Task: estimate the DFT (PBE) result for a neutral H interstitial (H_i) in TiSb2 (No. 140) (24-atom cell).
Answer: DOS within ~0.4 eV of EF 0.435 states/eV per atom

Task: estimate the DFT (PBE) result for a neutral W-on-Mo antisite defect (W_Mo) in WMoB4 (No. 160) (24-atom cell).
Answer: DOS within ~0.4 eV of EF 0.274 states/eV per atom

Task: estimate the r2SCAN meta-GGA result for N substituting for H in V2H (I41/amd) (12.5% N).
Answer: DOS within ~0.4 eV of EF 0.566 states/eV per atom

Task: estimate the DFT (PBEsol) result for Si-site B (B_Si) (site 4 of 4) in SnSi4C3Ge2 (No. 8) (1 in 12).
Answer: DOS within ~0.4 eV of EF 0.124 states/eV per atom

Q: What does DFT (PBEsol) give for TiTaAl4 (Amm2)?
A: The DOS within ~0.4 eV of EF is 0.434 states/eV per atom.

Q: What does DFT (PBE) give for Mg3Cu3As4 (No. 215)?
A: The DOS within ~0.4 eV of EF is 0.464 states/eV per atom.

Task: estimate the DFT-LDA result for Ru4IrCu3Al6 (No. 38).
Answer: DOS within ~0.4 eV of EF 0.502 states/eV per atom

Task: estimate the PBE+SOC result for IrCuAl4 (No. 97).
Answer: DOS within ~0.4 eV of EF 0.420 states/eV per atom

Q: What does DFT (PBEsol) give for N-site C (C_N) (site 1 of 2) in HfZr2N3 (No. 71) (16.7% C) (remark: doubtful: the k-mesh, or the interpolation on it, may be too coarse)?
A: The DOS within ~0.4 eV of EF is 0.279 states/eV per atom.

Q: What does r2SCAN meta-GGA give for Ag-site Zn (Zn_Ag) (site 3 of 3) in dyscrasite (Ag3Sb) (No. 25) (1 in 24)?
A: The DOS within ~0.4 eV of EF is 0.251 states/eV per atom.

Task: estimate the DFT (PBE) result for N substituting for O in CuO (P42/mmc) (12.5% N).
Answer: DOS within ~0.4 eV of EF 0.520 states/eV per atom

Task: estimate the PBE+D3(BJ) result for CsSeO4 (I41/amd).
Answer: DOS within ~0.4 eV of EF 0.804 states/eV per atom

Task: estimate the DFT (PBEsol) result for Pd3PtGe2Si2 (No. 6).
Answer: DOS within ~0.4 eV of EF 0.266 states/eV per atom

Task: estimate the rSCAN result for SnGe2Si5C4 (No. 6).
Answer: DOS within ~0.4 eV of EF 0.183 states/eV per atom

Q: What does DFT (PBE) give for As substituting for Si in WGeSi (Cmcm) (1 in 12)?
A: The DOS within ~0.4 eV of EF is 0.225 states/eV per atom.

Task: estimate the DFT (PBEsol) result for Ti5Ga4 (No. 193).
Answer: DOS within ~0.4 eV of EF 1.051 states/eV per atom

Q: What does PBE+rVV10L give for a neutral Se-on-S antisite defect (Se_S) in TaMoS2Se2 (No. 187) (24-atom cell) (remark: doubtful)?
A: The DOS within ~0.4 eV of EF is 0.382 states/eV per atom.

Q: What does DFT-LDA give for TiNiSi (P4/nmm)?
A: The DOS within ~0.4 eV of EF is 0.640 states/eV per atom.

Task: estimate the MS2 result for a neutral Hf vacancy (V_Hf) (15-fold site) in Hf5Ga3 (No. 193) (32-atom cell) (remark: doubtful: the average over energy may be far from the value at the Fermi level itself, and can even change the other way).
Answer: DOS within ~0.4 eV of EF 0.759 states/eV per atom

Task: estimate the r2SCAN meta-GGA result for Al2Ir (No. 123).
Answer: DOS within ~0.4 eV of EF 0.276 states/eV per atom

Q: What does DFT (PBE) give for Au-site Ga (Ga_Au) in Li2AuGe (No. 216) (1 in 8) (remark: doubtful: the k-mesh, or the interpolation on it, may be too coarse)?
A: The DOS within ~0.4 eV of EF is 0.225 states/eV per atom.

Q: What does r2SCAN meta-GGA give for N-site O (O_N) (site 1 of 2) in tetragonal Nb4N3 (16.7% O)?
A: The DOS within ~0.4 eV of EF is 0.343 states/eV per atom.

Task: estimate the AM05 result for a neutral Mn vacancy (V_Mn) (12-fold site) in Mn6SnBi (No. 187) (24-atom cell).
Answer: DOS within ~0.4 eV of EF 1.109 states/eV per atom, spin polarization P close to the Fermi level 17.92 %, total spin moment per cell 32.7 Bohr magnetons and maximum local spin moment 2.751 Bohr magnetons

Task: estimate the optB88-vdW result for Sb2AsS2 (No. 12) (remark: doubtful: the average over energy may be far from the value at the Fermi level itself, and can even change the other way).
Answer: DOS within ~0.4 eV of EF 0.029 states/eV per atom

Task: estimate the r²SCAN+SOC result for Au-site Zn (Zn_Au) (site 2 of 3) in Au5CuSn6 (No. 164) (20% Zn).
Answer: DOS within ~0.4 eV of EF 0.345 states/eV per atom

Task: estimate the rSCAN result for ilmenite TiFeO3 (R-3).
Answer: DOS within ~0.4 eV of EF 0.306 states/eV per atom, spin polarization P close to the Fermi level -98.90 % and maximum local spin moment 3.709 Bohr magnetons
When it is measured, the ordered moment is 4 μB (for Fe, approximate, neutron diffraction).

Q: What does r²SCAN+rVV10 give for a neutral Hf-on-Nb antisite defect (Hf_Nb) in NbHfTe4 (No. 187) (24-atom cell)?
A: The DOS within ~0.4 eV of EF is 0.459 states/eV per atom.

Task: estimate the DFT (PBEsol) result for Re on a lattice site (Re_Fe) in α-Fe (1 in 32) (remark: doubtful).
Answer: DOS within ~0.4 eV of EF 0.873 states/eV per atom, spin polarization P close to the Fermi level 27.91 %, total spin moment per cell 66.09 Bohr magnetons and maximum local spin moment 2.331 Bohr magnetons

Q: What does DFT (PBE) give for CoPt2CuAl8 (No. 65)?
A: The DOS within ~0.4 eV of EF is 0.451 states/eV per atom.

Task: estimate the DFT (PBEsol) result for C-site B (B_C) (next to 2 Hf and 4 Ta) in HfTa3C4 (No. 221) (1 in 16) (remark: doubtful).
Answer: DOS within ~0.4 eV of EF 0.297 states/eV per atom

Q: What does r²SCAN+rVV10 give for Nb substituting for Mo (site 2 of 2) in TiMo3S8 (P-6m2) (8.33% Nb)?
A: The DOS within ~0.4 eV of EF is 0.205 states/eV per atom.

Q: What does r²SCAN+D3(BJ)-ATM give for Se-site Te (Te_Se) (site 2 of 3) in Ge5S7Se3 (No. 156) (1 in 12)?
A: The DOS within ~0.4 eV of EF is 0.126 states/eV per atom.